Simulation summary

We ran DFT-r2SCAN on Y4InGaO (Cmcm) and found that its Ga quadrupolar coupling constant CQ (absolute value) is 13.3 MHz, its max. NQR freq. (Ga) is 6.83 MHz, its EFG Vzz (O) is 3.41 ×10²¹ V/m², its electric field gradient asymmetry η at the oxygen nucleus is 0.01, its O quadrupolar coupling constant CQ (absolute value) is 2.11 MHz and its max. NQR freq. (O) is 0.634 MHz.
We ran DFT-r2SCAN on ScTiIr (Pnma) and found that its Ti quadrupolar coupling constant CQ (absolute value) is 10.6 MHz and its max. NQR freq. (Ti) is 2.19 MHz.
We ran DFT-r2SCAN on trigonal SrCaPd₂As₂ (P3̄m1, No. 164) and found that its Ca quadrupolar coupling constant CQ (absolute value) is 0.457 MHz, its max. NQR freq. (Ca) is 0.098 MHz, its EFG Vzz (As) is -9.04 ×10²¹ V/m², its electric field gradient asymmetry η at the arsenic nucleus is 0.00, its As quadrupolar coupling constant CQ (absolute value) is 68.0 MHz and its max. NQR freq. (As) is 34.0 MHz.
We ran r²SCAN+rVV10 on Fr2KInBi2 (Ibam) and found that its Bi quadrupolar coupling constant CQ (absolute value) is 607 MHz and its max. NQR freq. (Bi) is 101 MHz.
We ran DFT-r2SCAN on trigonal NaLi₂GdBi₂ (P3̄m1, No. 164) and found that its Li quadrupolar coupling constant CQ (absolute value) is 0.046 MHz, its max. NQR freq. (Li) is 0.023 MHz, its EFG Vzz (Gd) is -1.36 ×10²¹ V/m², its electric field gradient asymmetry η at the gadolinium nucleus is 0.07, its Gd quadrupolar coupling constant CQ (absolute value) is 41.7 MHz and its max. NQR freq. (Gd) is 20.9 MHz.
When orthorhombic Ca₃InAs₂N (Immm, No. 71) is calculated with DFT-r2SCAN, the As quadrupolar coupling constant CQ (absolute value) is 81.7 MHz, the max. NQR freq. (As) is 46.7 MHz, the EFG Vzz (N) is 8.71 ×10²¹ V/m², the electric field gradient asymmetry η at the nitrogen nucleus is 0.47, the N quadrupolar coupling constant CQ (absolute value) is 4.30 MHz and the max. NQR freq. (N) is 3.73 MHz.
When orthorhombic BaMg₂Zn₃ (Cmcm, No. 63) is calculated with DFT-r2SCAN, the Mg quadrupolar coupling constant CQ (absolute value) is 1.36 MHz and the max. NQR freq. (Mg) is 0.375 MHz.
When Sr2MnCu3As4 (P-4m2) is calculated with DFT-r2SCAN, the Mn quadrupolar coupling constant CQ (absolute value) is 3.34 MHz and the max. NQR freq. (Mn) is 1.00 MHz.